First-principles data

r2SCAN meta-GGA predicts that the (11-21) surface plane of hexagonal Sc₃Si₅ (#189) has a surface energy γ of 1.1 J/m^2.